DFT results

## YNiIn (P-62m)
DFT (r2SCAN) results
net magnetic moment μ: 0.00 Bohr magnetons per atom

## AgP6I (P-1)
DFT (r2SCAN) results
net magnetic moment μ: 0.00 Bohr magnetons per atom

## Lu2AgCuSe4 (Pmn21)
r2SCAN+D4 results
net magnetic moment μ: 0.00 Bohr magnetons per atom

## LaYIr2P2 (Imm2)
DFT (r2SCAN) results
net magnetic moment μ: 0.00 Bohr magnetons per atom

## BaZnPb3 (Pm-3m)
DFT (r2SCAN) results
net magnetic moment μ: 0.00 Bohr magnetons per atom

## K2NaAs (Cmcm)
hybrid DFT (HSE06) results
net magnetic moment μ: 0.00 Bohr magnetons per atom

## TbCd3 (P63/mmc)
DFT (r2SCAN) results
remark: 4f moments left out
net magnetic moment μ: 0.00 Bohr magnetons per atom

## Sn(TeO3)2 (Pc)
DFT (r2SCAN) results
net magnetic moment μ: 0.00 Bohr magnetons per atom

## Bi2UO6 (bismuth uranate) (P-3m1)
DFT (r2SCAN) results
net magnetic moment μ: 0.00 Bohr magnetons per atom

## AlSiP4 (P21/c)
DFT (r2SCAN) results
net magnetic moment μ: 0.00 Bohr magnetons per atom

## Pb2BiI (R-3m)
r2SCAN+rVV10 results
net magnetic moment μ: 0.00 Bohr magnetons per atom

## HgPdPt3S5 (C2)
r2SCAN+rVV10 results
net magnetic moment μ: 0.00 Bohr magnetons per atom

## Cs3Cl2 (R-3m)
rev-vdW-DF2 results
net magnetic moment μ: 0.00 Bohr magnetons per atom

## KB3O5 (C2)
r2SCAN+rVV10 results
net magnetic moment μ: 0.00 Bohr magnetons per atom

## Cs3NaTiO4 (Pnma)
DFT (r2SCAN) results
net magnetic moment μ: 0.00 Bohr magnetons per atom

## BaYIO6 (P312)
DFT (r2SCAN) results
net magnetic moment μ: 0.00 Bohr magnetons per atom

## Rb2AsCl5 (I4mm)
r2SCAN+rVV10 results
net magnetic moment μ: 0.00 Bohr magnetons per atom

## TiTcOsSb (P4/nmm)
r2SCAN+rVV10 results
net magnetic moment μ: 0.00 Bohr magnetons per atom

## Hf3N2S (R-3m)
DFT (r2SCAN) results
net magnetic moment μ: 0.00 Bohr magnetons per atom

## Na2Li4S3 (I4/mmm)
r2SCAN+rVV10 results
net magnetic moment μ: 0.00 Bohr magnetons per atom

## ordered TaSe0.5S1.5 (P-3m1)
DFT (r2SCAN) results
net magnetic moment μ: 0.00 Bohr magnetons per atom

## Lu3MgN (Pm-3m)
r2SCAN+rVV10 results
net magnetic moment μ: 0.00 Bohr magnetons per atom

## Na2B2O3(OH)2 (P2/c)
hybrid DFT (HSE06) results
net magnetic moment μ: 0.00 Bohr magnetons per atom

## BaCu2Al2 (I4/mmm)
DFT (PBEsol) results
net magnetic moment μ: 0.00 Bohr magnetons per atom